DFT results

(11$\bar{2}$0)-oriented GaAlAsSb surface in R3m, No. 160, 8.4 Å film by DFT-PBEsol -> theoretical band gap 0.75 eV
V8W in I4/mmm, (101) surface, 11.3 Å film by hybrid DFT (HSE06) -> theoretical band gap 0.00 eV